Calculated properties

Formula  Space group  Case  Functional  Mean atomic volume [Å³ per atom]
SnSi4C5  P3m1  at 3 GPa  r²SCAN  11
Ge₅Sn  P3m1, #156  -  LAK  26